DFT results

Compound & Symmetry & Theory & Density of states within about 0.2 eV of the Fermi energy [states/eV per atom] \\
\hline
AlCuTi2 & Pmmm, orthorhombic & DFT-r2SCAN & 0.780 \\